Relaxed structures from a DFT study of Al on Zn's site at the threading edge (a-type) dislocation in ZnO (P63mc)

They can include metastable forms and reference structures, such as a clean host or a free molecule. Learned potentials proposed many of the starting structures, and made any amorphous part.

Carriers that the clean core traps (340 O and 340 Zn atoms, charge -1), relaxed in r2SCAN:
680
Lattice="27.3351 0 0 1.646 28.0585 -0.0001 0 0 10.4225" pbc="T T T"
Zn 19.77 11.294 0.001
Zn 22.878 11.288 0
Zn 21.319 14.104 0.004
Zn 19.815 17.003 0.002
Zn 10.79 17.711 0
Zn 7.657 17.764 0.001
Zn 21.335 19.689 0.165
O 9.13 9.23 1.94
O 6.191 9.263 1.933
O 4.571 11.996 1.945
O 10.748 11.975 1.948
O 22.809 17.016 1.945
O 25.761 17.332 1.949
O 18.574 20.191 1.949
O 24.067 20.158 1.942
O 19.634 0.176 1.981
O 23.015 0.198 1.979
O 16.255 0.256 1.98
O 26.447 0.327 1.976
O 12.829 0.442 1.98
O 2.567 0.509 1.978
O 9.4 0.631 1.984
O 6.001 0.655 1.983
O 17.959 2.924 1.976
O 21.325 2.893 1.976
O 24.707 2.942 1.975
O 14.574 3.038 1.977
O 0.797 3.076 1.974
O 11.144 3.244 1.982
O 4.253 3.284 1.98
O 7.699 3.455 1.995
O 19.665 5.641 1.973
O 22.994 5.642 1.972
O 16.333 5.715 1.972
O 26.345 5.721 1.97
O 2.406 5.886 1.969
O 12.968 5.866 1.972
O 5.87 6.193 1.984
O 9.526 6.15 1.984
O 21.326 8.441 1.968
O 18.147 8.496 1.967
O 24.511 8.491 1.965
O 15.014 8.643 1.964
O 27.652 8.642 1.96
O 3.356 8.875 1.95
O 11.973 8.855 1.955
O 19.774 11.308 1.964
O 22.874 11.301 1.963
O 25.947 11.447 1.959
O 16.707 11.461 1.962
O 1.622 11.694 1.954
O 13.696 11.689 1.958
O 7.669 12.121 1.951
O 21.32 14.128 1.958
O 24.363 14.242 1.954
O 18.284 14.269 1.957
O 15.291 14.527 1.958
O 27.355 14.516 1.954
O 3.013 14.773 1.954
O 12.299 14.764 1.957
O 6.096 14.922 1.959
O 9.229 14.918 1.96
O 19.836 17.056 1.952
O 16.878 17.359 1.954
O 1.434 17.569 1.957
O 13.868 17.573 1.961
O 4.518 17.716 1.962
O 10.794 17.715 1.964
O 7.658 17.764 1.965
O 21.343 19.998 2.003
O 27.064 20.349 1.952
O 15.558 20.368 1.957
O 2.855 20.476 1.959
O 6.047 20.546 1.965
O 9.256 20.55 1.966
O 12.44 20.486 1.963
O 21.274 22.737 1.997
O 17.779 22.927 1.98
O 24.777 22.88 1.979
O 14.353 23.133 1.974
O 28.234 23.087 1.97
O 4.291 23.225 1.971
O 10.991 23.25 1.973
O 7.646 23.28 1.973
O 19.593 25.53 1.985
O 22.967 25.505 1.985
O 26.404 25.639 1.978
O 16.16 25.713 1.979
O 2.525 25.823 1.975
O 12.733 25.904 1.978
O 5.948 25.96 1.977
O 9.34 25.988 1.978
Zn 23.049 21.816 2.541
Zn 19.486 21.89 2.549
Zn 16.24 2.139 2.594
Zn 19.634 2.055 2.595
Zn 23.026 2.079 2.594
Zn 26.449 2.208 2.593
Zn 12.814 2.329 2.593
Zn 2.569 2.395 2.593
Zn 6.011 2.55 2.595
Zn 9.378 2.527 2.595
Zn 17.982 4.796 2.597
Zn 21.329 4.763 2.598
Zn 24.687 4.815 2.596
Zn 0.743 4.949 2.592
Zn 14.618 4.912 2.594
Zn 11.196 5.118 2.596
Zn 4.192 5.157 2.596
Zn 7.694 5.36 2.6
Zn 19.721 7.503 2.604
Zn 22.933 7.505 2.603
Zn 16.534 7.57 2.602
Zn 26.129 7.576 2.6
Zn 1.922 7.704 2.595
Zn 13.416 7.691 2.598
Zn 4.932 7.898 2.592
Zn 10.398 7.872 2.595
Zn 18.19 10.349 2.606
Zn 21.322 10.295 2.607
Zn 24.459 10.344 2.604
Zn 15.119 10.497 2.6
Zn 27.541 10.495 2.598
Zn 3.213 10.723 2.588
Zn 12.111 10.706 2.591
Zn 6.153 11.087 2.603
Zn 9.168 11.06 2.606
Zn 22.88 13.145 2.604
Zn 19.756 13.152 2.605
Zn 16.696 13.312 2.598
Zn 25.956 13.296 2.596
Zn 1.613 13.549 2.59
Zn 13.704 13.546 2.593
Zn 4.602 13.836 2.6
Zn 10.713 13.816 2.602
Zn 7.661 13.956 2.609
Zn 21.311 15.957 2.604
Zn 18.248 16.111 2.595
Zn 24.398 16.08 2.592
Zn 15.291 16.384 2.594
Zn 27.355 16.372 2.59
Zn 3.025 16.624 2.598
Zn 12.282 16.615 2.601
Zn 6.101 16.771 2.605
Zn 9.211 16.766 2.607
Zn 22.782 18.835 2.597
Zn 19.872 18.882 2.604
Zn 16.999 19.217 2.591
Zn 25.637 19.186 2.587
Zn 1.329 19.428 2.592
Zn 13.963 19.432 2.595
Zn 4.467 19.576 2.597
Zn 7.652 19.624 2.6
Zn 10.832 19.574 2.599
Zn 16.023 22.194 2.57
Zn 26.546 22.164 2.563
Zn 2.623 22.333 2.581
Zn 12.648 22.344 2.586
Zn 5.98 22.413 2.59
Zn 9.312 22.416 2.592
Zn 21.275 24.622 2.589
Zn 24.715 24.749 2.585
Zn 17.834 24.801 2.586
Zn 14.402 25.008 2.589
Zn 28.174 24.959 2.587
Zn 4.267 25.1 2.59
Zn 11.017 25.124 2.594
Zn 7.65 25.154 2.594
Zn 19.573 27.418 2.593
Zn 22.974 27.392 2.593
Zn 26.405 27.522 2.592
Zn 16.146 27.6 2.591
Zn 2.526 27.705 2.591
Zn 5.961 27.844 2.593
Zn 12.719 27.79 2.593
Zn 9.341 27.87 2.596
Zn 7.65 8.374 2.773
O 4.915 7.898 4.548
O 19.852 18.833 4.547
O 22.789 18.794 4.539
O 19.634 2.071 4.584
O 23.026 2.098 4.582
O 16.241 2.156 4.584
O 26.449 2.234 4.58
O 12.814 2.348 4.585
O 2.569 2.417 4.583
O 9.381 2.53 4.591
O 6.007 2.553 4.59
O 17.984 4.81 4.578
O 21.329 4.779 4.578
O 24.684 4.833 4.577
O 14.621 4.927 4.578
O 0.74 4.97 4.575
O 11.194 5.134 4.585
O 4.196 5.176 4.584
O 7.698 5.322 4.602
O 19.722 7.51 4.571
O 22.931 7.513 4.571
O 16.538 7.574 4.568
O 26.124 7.582 4.565
O 1.915 7.708 4.557
O 13.421 7.692 4.561
O 10.407 7.871 4.553
O 7.641 8.062 4.609
O 18.187 10.345 4.569
O 21.322 10.295 4.57
O 24.462 10.342 4.567
O 15.113 10.488 4.566
O 27.546 10.488 4.562
O 3.22 10.724 4.555
O 12.104 10.703 4.559
O 6.173 11.04 4.551
O 9.145 11.007 4.555
O 19.751 13.142 4.566
O 22.883 13.136 4.565
O 16.682 13.297 4.563
O 25.968 13.284 4.56
O 1.625 13.54 4.559
O 13.691 13.535 4.563
O 4.618 13.815 4.559
O 10.696 13.792 4.562
O 7.661 13.931 4.563
O 21.31 15.939 4.558
O 18.234 16.087 4.556
O 24.409 16.06 4.55
O 15.286 16.373 4.564
O 27.359 16.362 4.56
O 3.033 16.61 4.565
O 12.273 16.6 4.568
O 6.105 16.757 4.568
O 9.206 16.752 4.57
O 17.007 19.207 4.562
O 25.624 19.181 4.556
O 1.327 19.415 4.566
O 13.964 19.417 4.57
O 4.467 19.567 4.571
O 7.652 19.618 4.573
O 10.831 19.564 4.573
O 19.447 21.913 4.591
O 23.102 21.861 4.591
O 16.006 22.195 4.579
O 26.568 22.17 4.575
O 2.629 22.337 4.575
O 12.642 22.345 4.579
O 5.981 22.417 4.577
O 9.311 22.419 4.579
O 21.275 24.605 4.602
O 17.83 24.818 4.588
O 24.72 24.772 4.587
O 14.4 25.022 4.583
O 28.176 24.98 4.58
O 4.267 25.116 4.58
O 11.016 25.135 4.582
O 7.65 25.166 4.581
O 19.574 27.429 4.59
O 22.973 27.403 4.589
O 26.407 27.547 4.584
O 16.144 27.619 4.585
O 2.526 27.73 4.582
O 12.719 27.804 4.585
O 5.959 27.86 4.584
O 9.34 27.883 4.586
Zn 5.922 6.237 5.146
Zn 19.633 0.189 5.202
Zn 23.013 0.214 5.199
Zn 16.255 0.27 5.198
Zn 26.447 0.351 5.197
Zn 2.568 0.534 5.197
Zn 12.828 0.462 5.197
Zn 9.4 0.641 5.198
Zn 6 0.666 5.198
Zn 17.957 2.936 5.199
Zn 21.324 2.905 5.2
Zn 24.707 2.958 5.196
Zn 0.799 3.098 5.192
Zn 14.572 3.052 5.194
Zn 4.258 3.307 5.19
Zn 11.139 3.261 5.192
Zn 7.698 3.437 5.194
Zn 19.663 5.643 5.197
Zn 22.996 5.646 5.196
Zn 16.327 5.716 5.191
Zn 26.352 5.725 5.187
Zn 2.427 5.892 5.169
Zn 12.951 5.867 5.175
Zn 9.486 6.175 5.153
Zn 21.326 8.435 5.205
Zn 18.146 8.486 5.204
Zn 24.511 8.483 5.203
Zn 15.015 8.629 5.2
Zn 27.65 8.63 5.197
Zn 11.981 8.845 5.195
Zn 3.344 8.869 5.192
Zn 6.199 9.221 5.203
Zn 9.11 9.181 5.209
Zn 19.77 11.294 5.212
Zn 22.878 11.288 5.211
Zn 16.699 11.446 5.206
Zn 25.955 11.433 5.204
Zn 1.626 11.684 5.196
Zn 13.691 11.678 5.199
Zn 4.583 11.976 5.197
Zn 10.733 11.95 5.199
Zn 7.669 12.102 5.209
Zn 21.319 14.104 5.215
Zn 18.267 14.246 5.208
Zn 24.378 14.221 5.206
Zn 15.278 14.516 5.199
Zn 27.367 14.508 5.196
Zn 12.285 14.749 5.203
Zn 3.025 14.76 5.201
Zn 6.1 14.914 5.209
Zn 9.224 14.908 5.21
Zn 19.815 17.003 5.213
Zn 22.828 16.97 5.209
Zn 25.767 17.333 5.193
Zn 16.871 17.356 5.198
Zn 1.439 17.562 5.203
Zn 13.862 17.564 5.207
Zn 4.52 17.714 5.209
Zn 10.79 17.711 5.212
Zn 7.657 17.764 5.212
Zn 18.582 20.19 5.202
Zn 24.049 20.158 5.199
Zn 15.562 20.368 5.204
Zn 27.057 20.353 5.201
Zn 2.85 20.482 5.205
Zn 12.443 20.489 5.209
Zn 6.045 20.554 5.208
Zn 9.257 20.556 5.21
Zn 21.279 22.7 5.206
Zn 17.777 22.943 5.202
Zn 24.78 22.899 5.202
Zn 14.357 23.149 5.201
Zn 28.231 23.108 5.198
Zn 4.288 23.243 5.201
Zn 7.646 23.295 5.203
Zn 10.993 23.264 5.203
Zn 19.596 25.533 5.201
Zn 22.963 25.509 5.201
Zn 16.16 25.732 5.199
Zn 26.404 25.662 5.199
Zn 2.524 25.849 5.199
Zn 12.734 25.921 5.2
Zn 5.948 25.979 5.2
Zn 9.341 26.004 5.201
Zn 21.334 19.689 5.378
O 6.191 9.263 7.144
O 19.634 0.176 7.192
O 23.015 0.198 7.19
O 16.255 0.256 7.191
O 26.447 0.327 7.188
O 12.829 0.442 7.191
O 2.567 0.509 7.189
O 9.4 0.631 7.195
O 6.001 0.655 7.194
O 17.959 2.924 7.188
O 21.325 2.893 7.187
O 24.707 2.942 7.186
O 14.574 3.038 7.188
O 0.797 3.076 7.186
O 11.144 3.244 7.193
O 4.253 3.283 7.192
O 7.699 3.455 7.207
O 19.665 5.641 7.184
O 22.994 5.642 7.183
O 16.333 5.715 7.183
O 26.345 5.721 7.181
O 2.406 5.886 7.18
O 12.968 5.866 7.184
O 5.87 6.193 7.196
O 9.526 6.15 7.196
O 21.326 8.441 7.179
O 18.147 8.496 7.178
O 24.511 8.491 7.176
O 15.014 8.643 7.175
O 27.652 8.642 7.172
O 3.356 8.875 7.161
O 11.973 8.855 7.166
O 9.13 9.23 7.151
O 19.774 11.308 7.176
O 22.874 11.301 7.174
O 25.947 11.447 7.171
O 16.707 11.461 7.174
O 1.622 11.694 7.165
O 13.696 11.689 7.169
O 4.571 11.996 7.156
O 10.748 11.975 7.16
O 7.669 12.121 7.163
O 21.32 14.128 7.169
O 24.363 14.241 7.165
O 18.285 14.269 7.169
O 15.291 14.527 7.169
O 27.355 14.516 7.165
O 3.013 14.773 7.165
O 12.299 14.764 7.168
O 6.096 14.922 7.17
O 9.229 14.918 7.171
O 22.809 17.015 7.156
O 19.836 17.056 7.163
O 25.761 17.332 7.16
O 16.879 17.359 7.166
O 1.434 17.569 7.168
O 13.868 17.573 7.172
O 4.518 17.716 7.173
O 10.794 17.715 7.175
O 7.658 17.764 7.176
O 21.344 19.998 7.216
O 18.574 20.191 7.16
O 24.067 20.158 7.153
O 27.064 20.349 7.163
O 15.558 20.368 7.168
O 2.855 20.476 7.171
O 6.047 20.546 7.176
O 9.256 20.55 7.178
O 12.44 20.486 7.175
O 21.274 22.737 7.208
O 17.779 22.927 7.191
O 24.777 22.88 7.19
O 14.353 23.133 7.185
O 28.234 23.087 7.181
O 4.291 23.225 7.182
O 10.991 23.249 7.185
O 7.646 23.28 7.184
O 19.593 25.53 7.197
O 22.967 25.505 7.196
O 26.404 25.639 7.19
O 16.16 25.713 7.191
O 2.525 25.823 7.186
O 12.733 25.904 7.19
O 5.948 25.96 7.188
O 9.34 25.988 7.19
Zn 16.24 2.139 7.805
Zn 19.634 2.055 7.806
Zn 23.026 2.079 7.806
Zn 26.449 2.208 7.804
Zn 12.814 2.329 7.805
Zn 2.569 2.395 7.804
Zn 6.011 2.55 7.806
Zn 9.378 2.527 7.806
Zn 17.982 4.796 7.808
Zn 21.329 4.763 7.809
Zn 24.687 4.815 7.807
Zn 0.743 4.949 7.804
Zn 14.618 4.912 7.805
Zn 11.196 5.118 7.807
Zn 4.192 5.157 7.807
Zn 7.694 5.36 7.811
Zn 19.721 7.503 7.815
Zn 22.933 7.505 7.814
Zn 16.534 7.57 7.813
Zn 26.129 7.576 7.811
Zn 1.922 7.704 7.806
Zn 13.416 7.691 7.809
Zn 4.932 7.898 7.804
Zn 10.398 7.872 7.807
Zn 18.19 10.349 7.817
Zn 21.322 10.295 7.818
Zn 24.459 10.344 7.815
Zn 15.119 10.497 7.812
Zn 27.541 10.495 7.809
Zn 3.213 10.723 7.799
Zn 12.111 10.706 7.802
Zn 6.153 11.087 7.815
Zn 9.168 11.06 7.817
Zn 22.88 13.145 7.815
Zn 19.756 13.152 7.816
Zn 16.696 13.312 7.809
Zn 25.956 13.296 7.807
Zn 1.613 13.549 7.801
Zn 13.704 13.546 7.804
Zn 4.602 13.836 7.812
Zn 10.713 13.816 7.813
Zn 7.661 13.956 7.82
Zn 21.311 15.957 7.816
Zn 18.248 16.111 7.807
Zn 24.398 16.08 7.803
Zn 15.291 16.385 7.805
Zn 27.355 16.372 7.802
Zn 3.025 16.624 7.81
Zn 12.283 16.615 7.812
Zn 6.101 16.771 7.817
Zn 9.211 16.766 7.818
Zn 22.784 18.834 7.807
Zn 19.872 18.882 7.816
Zn 16.999 19.217 7.802
Zn 25.637 19.186 7.798
Zn 1.329 19.428 7.803
Zn 13.963 19.432 7.807
Zn 4.467 19.576 7.808
Zn 7.652 19.624 7.811
Zn 10.832 19.574 7.811
Zn 23.049 21.816 7.752
Zn 19.486 21.89 7.76
Zn 16.023 22.193 7.782
Zn 26.546 22.164 7.774
Zn 2.623 22.333 7.792
Zn 12.648 22.344 7.797
Zn 5.98 22.413 7.801
Zn 9.312 22.416 7.803
Zn 21.276 24.622 7.801
Zn 24.714 24.748 7.797
Zn 17.834 24.801 7.798
Zn 14.402 25.008 7.801
Zn 28.174 24.959 7.798
Zn 4.267 25.1 7.801
Zn 11.017 25.124 7.805
Zn 7.65 25.154 7.805
Zn 19.573 27.418 7.804
Zn 22.974 27.392 7.804
Zn 26.405 27.522 7.803
Zn 16.146 27.6 7.803
Zn 2.526 27.705 7.802
Zn 5.961 27.844 7.804
Zn 12.719 27.79 7.804
Zn 9.341 27.87 7.807
Zn 7.65 8.374 7.984
O 22.79 18.793 9.749
O 19.634 2.071 9.795
O 23.026 2.098 9.794
O 16.241 2.156 9.795
O 26.449 2.233 9.792
O 12.814 2.348 9.796
O 2.569 2.417 9.794
O 9.381 2.53 9.802
O 6.007 2.553 9.801
O 17.984 4.81 9.79
O 21.329 4.779 9.789
O 24.684 4.833 9.788
O 14.621 4.927 9.79
O 0.74 4.97 9.787
O 11.194 5.134 9.796
O 4.196 5.176 9.795
O 7.698 5.322 9.813
O 19.722 7.51 9.783
O 22.931 7.513 9.782
O 16.538 7.574 9.779
O 26.124 7.582 9.777
O 1.915 7.708 9.768
O 13.421 7.692 9.773
O 4.915 7.898 9.759
O 10.407 7.871 9.765
O 7.641 8.062 9.82
O 18.187 10.345 9.781
O 21.322 10.295 9.782
O 24.462 10.342 9.779
O 15.113 10.488 9.777
O 27.546 10.488 9.774
O 3.22 10.724 9.766
O 12.104 10.703 9.77
O 6.173 11.04 9.762
O 9.145 11.007 9.767
O 19.751 13.142 9.777
O 22.883 13.136 9.776
O 16.682 13.297 9.774
O 25.968 13.284 9.771
O 1.626 13.54 9.771
O 13.691 13.535 9.775
O 4.618 13.815 9.771
O 10.696 13.792 9.773
O 7.661 13.931 9.774
O 21.31 15.939 9.769
O 18.234 16.087 9.767
O 24.409 16.06 9.762
O 15.286 16.373 9.776
O 27.358 16.362 9.771
O 3.033 16.61 9.776
O 12.273 16.6 9.78
O 6.105 16.757 9.78
O 9.206 16.752 9.781
O 19.852 18.833 9.759
O 17.007 19.207 9.773
O 25.624 19.181 9.767
O 1.327 19.415 9.777
O 13.964 19.417 9.781
O 4.467 19.567 9.782
O 7.652 19.618 9.785
O 10.831 19.564 9.784
O 19.447 21.913 9.802
O 23.101 21.86 9.802
O 16.006 22.195 9.79
O 26.568 22.17 9.786
O 2.629 22.337 9.787
O 12.642 22.345 9.79
O 5.981 22.417 9.789
O 9.311 22.419 9.79
O 21.275 24.605 9.813
O 17.83 24.818 9.799
O 24.72 24.772 9.799
O 14.4 25.022 9.794
O 28.176 24.98 9.792
O 4.267 25.116 9.791
O 11.016 25.135 9.793
O 7.65 25.166 9.793
O 19.574 27.429 9.801
O 22.973 27.403 9.801
O 26.407 27.547 9.795
O 16.144 27.619 9.796
O 2.526 27.73 9.793
O 12.719 27.804 9.797
O 5.959 27.86 9.795
O 9.34 27.883 9.797
Zn 19.633 0.189 10.413
Zn 23.013 0.214 10.41
Zn 16.255 0.27 10.41
Zn 26.447 0.351 10.408
Zn 2.568 0.534 10.408
Zn 12.828 0.462 10.408
Zn 9.4 0.641 10.409
Zn 6 0.666 10.409
Zn 17.957 2.936 10.41
Zn 21.324 2.905 10.411
Zn 24.707 2.958 10.407
Zn 0.799 3.098 10.403
Zn 14.572 3.052 10.406
Zn 4.258 3.307 10.401
Zn 11.139 3.261 10.403
Zn 7.698 3.437 10.405
Zn 19.663 5.643 10.409
Zn 22.996 5.646 10.407
Zn 16.327 5.716 10.402
Zn 26.352 5.725 10.398
Zn 2.427 5.892 10.38
Zn 12.951 5.867 10.386
Zn 5.922 6.237 10.357
Zn 9.486 6.175 10.365
Zn 21.326 8.435 10.417
Zn 18.146 8.486 10.415
Zn 24.511 8.483 10.414
Zn 15.015 8.629 10.411
Zn 27.65 8.63 10.409
Zn 11.981 8.845 10.407
Zn 3.344 8.869 10.403
Zn 6.199 9.221 10.414
Zn 9.11 9.181 10.42
Zn 16.699 11.445 10.417
Zn 25.955 11.433 10.416
Zn 1.626 11.684 10.407
Zn 13.691 11.678 10.41
Zn 4.583 11.976 10.409
Zn 10.734 11.95 10.411
Zn 7.669 12.102 10.42
Zn 18.267 14.246 10.419
Zn 24.379 14.221 10.418
Zn 15.278 14.516 10.41
Zn 27.368 14.507 10.407
Zn 12.285 14.749 10.415
Zn 3.025 14.76 10.412
Zn 6.1 14.914 10.42
Zn 9.224 14.908 10.421
Zn 22.828 16.97 10.421
Zn 25.768 17.333 10.405
Zn 16.871 17.356 10.409
Zn 1.439 17.562 10.414
Zn 13.862 17.564 10.418
Zn 4.52 17.714 10.421
Zn 18.582 20.19 10.414
Zn 24.049 20.158 10.41
Zn 15.562 20.368 10.416
Zn 27.057 20.353 10.412
Zn 2.849 20.482 10.417
Zn 12.443 20.489 10.42
Zn 6.045 20.554 10.42
Zn 9.257 20.556 10.421
Zn 21.278 22.7 10.418
Zn 17.777 22.943 10.414
Zn 24.78 22.898 10.414
Zn 14.357 23.149 10.412
Zn 28.231 23.107 10.41
Zn 4.288 23.243 10.412
Zn 7.646 23.295 10.414
Zn 10.993 23.264 10.414
Zn 19.596 25.533 10.412
Zn 22.963 25.508 10.413
Zn 16.16 25.732 10.41
Zn 26.404 25.662 10.411
Zn 2.524 25.849 10.41
Zn 12.734 25.921 10.411
Zn 5.948 25.979 10.411
Zn 9.341 26.004 10.412
